According to DFT-PBEsol, the band of the C-C stretch of CH3 bonded to C (the lower in wavenumber of 2 such; one mode per cell) at the reacting site after the step O-H* + Ru(EtCp)(dmpd) → O-Ru(dmpd)* + EtCpH (dmpd = 2,4-dimethylpentadienyl) on SiO2(101) (α-cristobalite, 4.9 single silanols/nm²) (1.6 nm² cell) (remark: not checked against measurements; the product may have lower forms; rough, from few k-points) has an integrated IR absorption intensity per cell, summed over both in-plane polarisations of 5.9 km/mol.

According to r2SCAN+rVV10, the reaction Ta-N + HBr → Ta-Br + H-N of one molecule with one Ta-N bond in Ta3N5 in the amorphous state (at one 2.12 Å bond picked as typical, with the attacked Ta bonded to 6 N, and the leaving N to 4 Ta at angles of 88°, 99° and 171° to the bond) (remark: this method missed its lab check on reaction energies; a learned potential made the glass; other bonds change too; the search is unsure in glasses with a metal) has a ΔG of reaction at 25 °C, 1 bar per gas of 2.83 eV, a ΔG of reaction at 400 °C, 1 bar per gas of 3.49 eV and a ΔG of reaction at 900 °C, 1 bar per gas of 4.34 eV.

At the DFT-PBEsol level, randomly distributed substitutional Br on Cu sites in Cu (space group Fm-3m) (2.9 per 100 lattice sites) shows a smallest nearest-neighbour separation between bromine atoms of 2.94 Å, a d_min(Br–Cu) of 2.38 Å and a smallest nearest-neighbour separation between copper atoms of 2.33 Å.

According to DFT (r2SCAN), an O atom (bonded to 5 Zn at 1.99 to 2.21 Å) in amorphous In-Zn oxide (In:Zn = 1:5) (defect-free, quenched sample 4) (remark: such values missed their lab check; a learned potential made the glass) has a C_Q(¹⁷O) of 1.72 MHz and an asymmetry parameter of the nuclear quadrupole interaction of 0.49.

According to LC-ωPBE, a dangling bond on a Ge atom back-bonded to three O atoms near the interface between nitrided GeO2 and Ge(001) (5.1 Å into the amorphous GeO2 from interface 1, total charge 0, reaction: Ge• + H2O → Ge-OH + H) (remark: one path at one site in one model; the released atom ends up bonded, not free; an end point may not be fully relaxed; not checked against measurements) has a ΔEIS vs. DB⁰ + H2O(g) of -0.11 eV.

At the HSE06-D3(BJ)//r2SCAN+rVV10 level, the reaction PH3(g) → PH2* + H* (dissociative adsorption; PH2 goes to the Ga atom and H to the N atom) at two bonded surface atoms (bare Ga and bare N) on pristine (11-20) facet of GaN (1.14 nm² cell) (remark: r2SCAN+rVV10 missed its lab check on barriers) shows a ΔE‡ relative to the adsorbed reactants of 1.16 eV, a saddle-point energy relative to the reactant asymptote of 0.09 eV and a barrier ΔE‡ to the back reaction of 1.86 eV.

According to ωB97X-D3(BJ), gaseous Co(CH3N(CH3)NH)(CO)3 has a dipole moment of 4.41 D.

According to optB88-vdW on rev-vdW-DF2 geometries, an ordered monolayer of the alcohol C10H5F17O (R-OH → RO* + ½ H2, R = 1H,1H,2H,2H-perfluorodecyl) on bare Au(111) substrate (2.29 molecules per nm², 1 per cell) (remark: not checked against measurements; without the herringbone reconstruction) has a monolayer formation energy per molecule from the uncoated substrate and the vapor (negative values favorable) of -0.26 eV.

According to DD-PBE0 on HSE06 geometries, Sc on the Si site neighboring a C monovacancy in 4H-SiC (4H polytype, charge -2, spin 1/2, on the hexagonal site of C and the quasi-cubic site of Si, about Cs symmetry, nucleus: Si with 4 C at 1.85 to 1.89 Å, 5.25 Å from the atom with the most spin, mean of 2 alike) has a net unpaired spin inside the atomic Voronoi polyhedron of 0.007 electrons.

According to r2SCAN+rVV10, the etch step *Cu + *OH + HBr(g) → *Cu-Br + H2O(g) (HBr turning OH into H2O; once the site has reacted with 1 HBr) on clean Cu2O(111) surface (1.24 nm² cell) (remark: the surface is metastable, as it has a lower form) has a change in perpendicular dipole moment per cell from the starting surface to the end of the step (positive towards the vacuum, any evolved gas removed) of -0.09 e Å.

At the DFT (r2SCAN) level, an O atom (bonded to 2 Ga and 1 Zn; 3.86 Å from the defect) at an O vacancy holding one H (charge -1; as H on metal; the missing O was bonded to 1 In and 2 Zn; nearest metals Zn at 1.7 Å, Zn at 1.9 Å, In at 2.3 Å, Ga at 3.3 Å and Ga at 3.7 Å) in amorphous indium gallium zinc oxide with an atomic ratio of In:Ga:Zn = 1:2:1 (remark: such values missed their lab check; a learned potential made the glass; metals trap two of the electrons, and in HSE06 such forms are almost never as stable as charge +1) shows a C_Q(¹⁷O) of 5.58 MHz and an asymmetry parameter of the nuclear quadrupole interaction of 0.73.

According to DD-r2SCAN, Os on the Mg site in MgO (net spin 1 μB at charge +1 and 0 μB at charge 0) (remark: the carrier changes its orbital on the way; from an extrapolated curve; such barriers missed their lab check, and real ones can be far lower) has a classical hole-capture energy barrier from the crossing of the configuration-coordinate curves, initial charge 0 of 2.26 eV.

According to r2SCAN ΔSCF on r2SCAN+rVV10 geometries, an O atom (in C8H19N2OW; bonded to H and W, and to Hf of the surface) of the adsorbed product of the step O-W(NtBu)2(NMe2)* + H2O → O-W(NtBu)2(OH)* + HNMe2 (earlier: W(NtBu)2(NMe2)2 binds at O-H and loses NMe2 as HNMe2) on hydroxylated m-HfO2(-111) with terminal and bridging OH coverages of 2.3 and 2.3 nm⁻² (coverage 0.76 per nm²) (remark: not checked against measurements; the product may have lower forms) has an O 1s XPS peak shift in binding energy, referenced to O with 2 bonded H neighbours in H2O vapour of -2.35 eV, an initial-state component of the O 1s binding energy shift with respect to O coordinated by 2 H atoms in gaseous H2O of 1.13 eV and an electronic relaxation part of the oxygen 1s XPS shift, referenced to O attached to 2 H in H2O vapour of -3.48 eV.

According to optB88-vdW//rev-vdW-DF2, Al(CH3CH(CH2)CH3)3 adsorbed on Al/Ni-terminated NiAl(110) precovered with 1.2 iPr-amd per nm² (1.64 nm² cell, iPr-amd: N,N'-diisopropylacetamidinate) (remark: the same calculation in rev-vdW-DF2 missed its lab check on clean surfaces; it may split as it lands; an adsorbed state may be short-lived; it binds differently on the clean surface) has an adsorption energy difference from the bare surface (positive if weaker) of 0.51 eV.

According to DD-PBE0, interstitial fluorine in amorphous indium gallium oxide (In:Ga = 1:1) (Fermi level at the conduction band minimum, against ½F2) (remark: a learned potential made the glass; not checked against measurements) has a σ(E_f) over sites, q = -1 of 0.18 eV.

At the LAK on r2SCAN geometries level, a Zn atom (bonded to 4 O; to 5 O without the defect; 3.02 Å from the defect) at interstitial H (charge -1; as a hydroxyl; nearest metals Zn at 2.4 Å, Zn at 2.5 Å, In at 2.9 Å, Zn at 3.0 Å and In at 3.1 Å) in amorphous In-Zn-O with In:Zn = 1:2 (remark: such values missed their lab check; a learned potential made the glass; it may ionize in a larger cell; metals trap two of the electrons, and in HSE06 such forms are almost never as stable as charge +1; includes a lasting rearrangement of the glass) shows a ⁶⁷Zn quadrupole coupling C_Q (eQV_zz/h) of 29.2 MHz.

According to r2SCAN with HSE06 band edges, N on the P site in Ga3AlP4 (space group P-43m) (an ordered alloy) has an only thermodynamically stable charge state of 0.00 e.

At the PBE0-D3(BJ)//ωB97X-D3(BJ) level, the reactant complex (RC) of the protolysis Ta(CH3)2Cl2I(g) + HI(g) → Ta(CH3)Cl2I2(g) + CH4(g) (singlet) (remark: not checked against measurements) shows a ΔH(298 K) relative to separated reactants of -11.6 kJ/mol.

At the hybrid DFT (HSE06) level, W on Hf's site next to interstitial O in HfZrO4 (space group Pc) (polar orthorhombic phase, Hf and Zr in alternate (001) planes, charge -2, spin 1, about C1 symmetry, nucleus: O with 1 W at 2.01 Å, 1 Zr at 2.11 Å and 1 Hf at 2.15 Å, 2.01 Å from the atom with the most spin) shows an integrated p spin density inside the atomic PAW sphere of 0.015 electrons.

According to harmonic transition-state theory on RPBE//rev-vdW-DF2, the reaction Ru(PhEt)(chd)* → Ru(chd)* + PhEt* on Ru(0001) precovered with 7.5 O per nm² (1.59 nm² cell, PhEt: ethylbenzene, chd: 1,3-cyclohexadiene) (remark: any barrier to entering the layer is left out; may be too fast, as any rise to the separated fragments isn't counted) has a log10 of the reactive sticking probability at 300 °C, assuming no blocking by the layer of -16.5.

At the r2SCAN+rVV10 level, a loss peak (mostly the antisymmetric C-H stretch of CH3 bonded to Si) in the infrared difference spectrum (after less before, reacting groups only, field normal to the surface, 20 cm-1 line width) of the step SiH2CH3* → SiH* + CH4(g) (at two bonded surface atoms (Si-SiH2CH3 and Si-H)) on otherwise H-terminated Si(110) (1.3 nm² cell) (remark: not checked against measurements; the product may have lower forms) shows a decrease in IR intensity per cell (single-line equivalent, matched by peak height) of 1.4 km/mol.

According to DFT (r2SCAN), an O atom (bonded to 2 Ga; to 2 Ga and 1 Zn without the defect; 2.06 Å from the defect) at interstitial H (charge -1; as a hydroxyl; nearest metals Zn at 2.3 Å, Zn at 2.4 Å, In at 3.0 Å, Ga at 3.0 Å and In at 3.0 Å) in amorphous InGaZnO4 (cooled at 270 K/ps) (remark: such values missed their lab check; a learned potential made the glass; metals trap two of the electrons, and in HSE06 such forms are almost never as stable as charge +1) has a C_Q(¹⁷O) of -5.47 MHz and an asymmetry parameter of the nuclear quadrupole interaction of 0.64.

At the ωB97X-D3(BJ) level, the gas-phase conversion of GaF3 to Ga(SiCl3)F2 via silylation by SiHCl3 with release of HF shows a reaction entropy change ΔS at 298 K and a pressure of 1 bar of -7.7 J/(mol K) and a reaction zero-point energy change ΔE_ZPE of -1.8 kJ/mol.

According to B3LYP-D4/C-PCM, the intermediate in the aqueous cleavage of the Ge-H bond of GeH2(SiH3)-H (a cluster model of SiGe) by NH2O⁻ (3 further explicit waters, etchant at 1 mol/L, associative path; at this point: adduct) has a Ge–H(leaving group) distance of 1.658 Å, a length of the new Ge-O bond of 2.201 Å and an angle of the new bond relative to the bond to the leaving group of 175 deg.